Calculated properties

Au$_3$Cu (space group Pm$\bar{3}$m, No. 221) by MACE-MPA-0 (machine-learned potential) → lowest optical phonon at the zone centre (negative if imaginary) 74.71 cm⁻¹
Sc$_3$PdAl$_3$Si$_2$ (space group P$\bar{6}$2m, No. 189) by LDA (VWN) → calculated band gap 0.00 eV
MnMo$_3$S$_8$ (space group R$\bar{3}$m, No. 166) by r2SCAN+rVV10 → density of states within about 0.4 eV of the Fermi level 0.509 states/eV per atom, spin polarisation near the Fermi level 15.02 %, highest zone-centre vibration of the computed cell 391.0 cm⁻¹, largest spin moment on one atom 3.029 μB
Zn$_3$Te$_2$Cl$_2$ (space group I2$_1$3, No. 199) by PBE0-1/3+SOC → calculated band gap 3.65 eV
InGa$_3$P$_2$As$_2$ (space group P3m1, No. 156), pressure: 1 GPa by RS-DDH → calculated band gap 1.27 eV
Cd$_2$Hg$_2$ZnS$_5$ (space group I$\bar{4}$m2, No. 119), -1% (001) biaxial strain by Stillinger-Weber (force field) → lowest optical phonon at the zone centre (negative if imaginary) 41.98 cm⁻¹
MoWOF$_8$ (space group Cm, No. 8) by HSE06 → largest spin moment on one atom 1.033 μB
La2NiAg (space group P4/mmm) by PBEsol → volume 23.5 Å³/atom
MoB (space group I4$_1$/amd, No. 141) by MACE-MPA-0 (machine-learned potential) → lowest optical phonon at the zone centre (negative if imaginary) 144.6 cm⁻¹
Ga$_2$Al$_3$O$_8$ (space group C2/m, No. 12), +1% (010) biaxial strain by PBEsol → volume 9.9 Å³/atom
CS$_2$ (space group Pa$\bar{3}$, No. 205) by MACE-MPA-0+D3(BJ) (machine-learned potential) → volume 27.5 Å³/atom
SrPbCu$_2$As$_2$ (space group P$\bar{3}$m1, No. 164) by HSE12 → bulk modulus 64 GPa
LuPt3B (space group P4mm) by PBEsol → bulk modulus 210 GPa
Sc$_2$Ni$_4$BCSi$_2$ (space group Amm2, No. 38) by HSE06 → lowest optical phonon at the zone centre (negative if imaginary) 101.7 cm⁻¹
MgYAu$_2$Ga$_2$ (space group P$\bar{3}$m1, No. 164) by rev-vdW-DF2 → density of states within about 0.2 eV of the Fermi level 0.463 states/eV per atom
RuRh$_2$Zn (space group Cmmm, No. 65) by r²SCAN → density of states within about 0.2 eV of the Fermi level 1.008 states/eV per atom, mean Fermi velocity 3.882 10⁵ m/s, shear modulus (Hill average) 99.20 GPa, Young's modulus (Hill average) 262.4 GPa, Poisson's ratio (Hill average) 0.323, longitudinal speed of sound in a polycrystal 5.775 km/s
V$_2$W$_2$CN$_3$ (space group Pmm2, No. 25) by SOGGA → volume 9.3 Å³/atom
CsLiAg$_2$Br$_4$ (space group I222, No. 23) by mBEEF → volume 35.2 Å³/atom
BaHfAs$_2$O$_8$ (space group C2/m, No. 12) by HSE06 → formation energy -2.32 eV/atom
Ag$_2$P$_2$O$_7$ (space group C2/m, No. 12) by MACE-MPA-0 (machine-learned potential) (remark: doubtful: the result may have an error that comes from the set-up or the analysis; without LO-TO splitting) → highest zone-center phonon 987 cm-1
NaMoCl6 (space group R-3) by SCAN (remark: doubtful: it includes the strain energy of another functional's geometry) → formation energy -1.26 eV/atom
CaBi2S3O (space group Cm) by HSE06 → formation energy -1.04 eV/atom
Cs$_3$KAu$_2$P$_2$ (space group Pm, No. 6) by SOGGA11 (remark: doubtful) → mean electronic relative permittivity 6.389, long-wavelength refractive index (mean over directions) 2.528
W$_2$RuPt (space group I4/mmm, No. 139) by HSE06 → density of states within about 0.2 eV of the Fermi level 0.328 states/eV per atom, mean Fermi velocity 8.883 10⁵ m/s
CdSnO$_3$ (space group R3c, No. 161) by TM → formation energy -1.59 eV/atom
Be$_3$CdS$_2$Se$_2$ (space group R3m, No. 160) by HSE06 → calculated band gap 2.06 eV
InGaAl4P2Bi4 (space group Cm) by HSE06 → electron effective mass 0.03 m_e
Rb2HfBr4I2 (space group C2/m) by HSE06 → calculated band gap 3.97 eV
MgLaZn2Cd (space group I-4m2) by LDA → formation energy -0.30 eV/atom
Co2N (space group Pnnm), +3.6% shear strain between [001] and [100] by PET-OMAD-S (machine-learned potential) → energy relative to the unstrained cell 3.434 meV/atom, shear stress 3.534 GPa
MgScPt (space group I4mm, No. 107), in the MgScNi lattice by r2SCAN+rVV10 → resistivity times mean free path, ρλ (in the basal plane) 12.01 10⁻¹⁶ Ω m², resistivity times mean free path, ρλ (along c) 9.148 10⁻¹⁶ Ω m²
Cu$_2$HgSnSe$_2$STe (space group Cm, No. 8) by PBEsol+D3(BJ) → density of states within about 0.4 eV of the Fermi level 0.156 states/eV per atom